Within r2SCAN+rVV10, In0.6Sn0.24Si0.16O1.7 glass (remark: a learned potential made the glass; this method failed its lab check; its conductivities tend to be low) is found to have an Allen–Feldman thermal conductivity κ_AF at T = 100 K of 0.390 W m-1 K-1, an Allen–Feldman thermal conductivity κ_AF at T = 150 K of 0.508 W m-1 K-1, an Allen–Feldman thermal conductivity κ_AF at T = 200 K of 0.588 W m-1 K-1, an Allen–Feldman thermal conductivity κ_AF at T = 250 K of 0.643 W m-1 K-1, an Allen–Feldman thermal conductivity κ_AF at T = 400 K of 0.729 W m-1 K-1 and an Allen–Feldman thermal conductivity κ_AF at T = 500 K of 0.755 W m-1 K-1.
amorphous Si52Y21Mg17Al10 oxynitride with 20% N was studied in r2SCAN+rVV10 (remark: a learned potential made the glass; this method failed its lab check; its conductivities tend to be low), where its Allen–Feldman thermal conductivity κ_AF at T = 600 K equals 1.15 W m-1 K-1.
Within r2SCAN+rVV10, In0.58Sn0.26W0.16O1.87 glass (remark: a learned potential made the glass; this method failed its lab check; its conductivities tend to be low) is found to have an Allen–Feldman thermal conductivity κ_AF at T = 100 K of 0.398 W m-1 K-1, an Allen–Feldman thermal conductivity κ_AF at T = 150 K of 0.520 W m-1 K-1, an Allen–Feldman thermal conductivity κ_AF at T = 200 K of 0.605 W m-1 K-1, an Allen–Feldman thermal conductivity κ_AF at T = 250 K of 0.664 W m-1 K-1, an Allen–Feldman thermal conductivity κ_AF at T = 400 K of 0.757 W m-1 K-1 and an Allen–Feldman thermal conductivity κ_AF at T = 500 K of 0.785 W m-1 K-1.
boron-nitrogen-hydrogen glass (61 at.% B, 16 at.% N and 23 at.% H, density 2.078 g/cm³) was studied in r2SCAN+rVV10 (remark: a learned potential made the glass; this method failed its lab check; its conductivities tend to be low), where its Allen–Feldman thermal conductivity κ_AF at T = 100 K equals 0.381 W m-1 K-1, its Allen–Feldman thermal conductivity κ_AF at T = 150 K equals 0.629 W m-1 K-1, its Allen–Feldman thermal conductivity κ_AF at T = 200 K equals 0.854 W m-1 K-1, its Allen–Feldman thermal conductivity κ_AF at T = 250 K equals 1.04 W m-1 K-1, its Allen–Feldman thermal conductivity κ_AF at T = 400 K equals 1.42 W m-1 K-1 and its Allen–Feldman thermal conductivity κ_AF at T = 500 K equals 1.56 W m-1 K-1.
Ti0.35Te0.65O2 glass was studied in r2SCAN+rVV10 (remark: a learned potential made the glass; this method failed its lab check; its conductivities tend to be low), where its Allen–Feldman thermal conductivity κ_AF at T = 600 K equals 0.755 W m-1 K-1.
Within r2SCAN+rVV10, Ge0.2Si0.3Te0.19Se0.31 glass (remark: a learned potential made the glass; this method failed its lab check; its conductivities tend to be low) is found to have an Allen–Feldman thermal conductivity κ_AF at T = 100 K of 0.140 W m-1 K-1, an Allen–Feldman thermal conductivity κ_AF at T = 150 K of 0.150 W m-1 K-1, an Allen–Feldman thermal conductivity κ_AF at T = 200 K of 0.155 W m-1 K-1, an Allen–Feldman thermal conductivity κ_AF at T = 250 K of 0.158 W m-1 K-1, an Allen–Feldman thermal conductivity κ_AF at T = 400 K of 0.161 W m-1 K-1 and an Allen–Feldman thermal conductivity κ_AF at T = 500 K of 0.162 W m-1 K-1.
amorphous SiO2–TiO2 (92 mol% SiO2, 8 mol% TiO2) was studied in r2SCAN+rVV10 (remark: a learned potential made the glass; this method failed its lab check; its conductivities tend to be low), where its Allen–Feldman thermal conductivity κ_AF at T = 600 K equals 1.10 W m-1 K-1.
Ge0.29Sb0.2Se0.51 glass was studied in r2SCAN+rVV10 (remark: a learned potential made the glass; this method failed its lab check; its conductivities tend to be low), where its Allen–Feldman thermal conductivity κ_AF at T = 600 K equals 0.165 W m-1 K-1.
In0.73Sn0.27Ox glass was studied in r2SCAN+rVV10 (remark: a learned potential made the glass; this method failed its lab check; its conductivities tend to be low), where its Allen–Feldman thermal conductivity κ_AF at T = 100 K equals 0.442 W m-1 K-1, its Allen–Feldman thermal conductivity κ_AF at T = 150 K equals 0.581 W m-1 K-1, its Allen–Feldman thermal conductivity κ_AF at T = 200 K equals 0.678 W m-1 K-1, its Allen–Feldman thermal conductivity κ_AF at T = 250 K equals 0.744 W m-1 K-1, its Allen–Feldman thermal conductivity κ_AF at T = 400 K equals 0.846 W m-1 K-1 and its Allen–Feldman thermal conductivity κ_AF at T = 500 K equals 0.876 W m-1 K-1.
Within r2SCAN+rVV10, Zn0.72Al0.28O1.14 glass (remark: a learned potential made the glass; this method failed its lab check; its conductivities tend to be low) is found to have an Allen–Feldman thermal conductivity κ_AF at T = 600 K of 0.849 W m-1 K-1.
Within r2SCAN+rVV10, In0.92W0.08Ox glass (remark: a learned potential made the glass; this method failed its lab check; its conductivities tend to be low) is found to have an Allen–Feldman thermal conductivity κ_AF at T = 100 K of 0.441 W m-1 K-1, an Allen–Feldman thermal conductivity κ_AF at T = 150 K of 0.579 W m-1 K-1, an Allen–Feldman thermal conductivity κ_AF at T = 200 K of 0.673 W m-1 K-1, an Allen–Feldman thermal conductivity κ_AF at T = 250 K of 0.737 W m-1 K-1, an Allen–Feldman thermal conductivity κ_AF at T = 400 K of 0.835 W m-1 K-1 and an Allen–Feldman thermal conductivity κ_AF at T = 500 K of 0.863 W m-1 K-1.
Zn0.4Ga0.24Si0.21Sn0.15O1.48 glass was studied in r2SCAN+rVV10 (remark: a learned potential made the glass; this method failed its lab check; its conductivities tend to be low), where its Allen–Feldman thermal conductivity κ_AF at T = 100 K equals 0.416 W m-1 K-1, its Allen–Feldman thermal conductivity κ_AF at T = 150 K equals 0.535 W m-1 K-1, its Allen–Feldman thermal conductivity κ_AF at T = 200 K equals 0.611 W m-1 K-1, its Allen–Feldman thermal conductivity κ_AF at T = 250 K equals 0.663 W m-1 K-1, its Allen–Feldman thermal conductivity κ_AF at T = 400 K equals 0.744 W m-1 K-1 and its Allen–Feldman thermal conductivity κ_AF at T = 500 K equals 0.770 W m-1 K-1.
Within r2SCAN+rVV10, amorphous Hf58La21Ti21 oxide (remark: a learned potential made the glass; this method failed its lab check; its conductivities tend to be low) is found to have an Allen–Feldman thermal conductivity κ_AF at T = 600 K of 0.947 W m-1 K-1.
Within r2SCAN+rVV10, Ti0.62Ge0.27Zr0.11O2 glass (remark: a learned potential made the glass; this method failed its lab check; its conductivities tend to be low) is found to have an Allen–Feldman thermal conductivity κ_AF at T = 100 K of 0.485 W m-1 K-1, an Allen–Feldman thermal conductivity κ_AF at T = 150 K of 0.700 W m-1 K-1, an Allen–Feldman thermal conductivity κ_AF at T = 200 K of 0.855 W m-1 K-1, an Allen–Feldman thermal conductivity κ_AF at T = 250 K of 0.967 W m-1 K-1, an Allen–Feldman thermal conductivity κ_AF at T = 400 K of 1.15 W m-1 K-1 and an Allen–Feldman thermal conductivity κ_AF at T = 500 K of 1.21 W m-1 K-1.
Ge0.36Te0.35Se0.29 glass was studied in r2SCAN+rVV10 (remark: a learned potential made the glass; this method failed its lab check; its conductivities tend to be low), where its Allen–Feldman thermal conductivity κ_AF at T = 600 K equals 0.142 W m-1 K-1.
Within r2SCAN+rVV10, Si0.62Al0.31B0.07O1.81 glass (remark: a learned potential made the glass; this method failed its lab check; its conductivities tend to be low) is found to have an Allen–Feldman thermal conductivity κ_AF at T = 600 K of 1.06 W m-1 K-1.